First-principles data

AM05 predicts that Nb4VMo (P-3m1) has a density of states within about 0.2 eV of the Fermi energy of 1.335 states/eV per atom.